Simulation summary

compound  system  functional  remark  result
O vacancy with 2 added H atoms near the amorphous SiO$_{2}$/amorphous InGaZnO$_{4}$ interface  3.3 Å into the a-InGaZnO$_{4}$ from interface 1  DFT (r2SCAN)  one site in one model; one charge is only metastable; the glass itself may hold the carrier; the passivant doesn't stay bonded at the defect; includes a wider rearrangement of the stack; an unsure charge correction; the same calculation in HSE06 missed its lab check  +4/+2 CTL referenced to the VBM of amorphous InGaZnO$_{4}$ 1.81 eV
V_O defect in the interface region of a-Al$_{2}$O$_{3}$ on a-InGaZnO$_{4}$  site in the amorphous Al$_{2}$O$_{3}$ film, 1.2 Å off interface 1, bonds to 2 aluminum and 1 gallium  HISS  one site in one model; a metastable level in HSE06; includes a wider rearrangement of the stack; not converged with the cell's size; the same calculation in HSE06 missed its lab check  +1/0 CTL referenced to the VBM of amorphous InGaZnO$_{4}$ 2.94 eV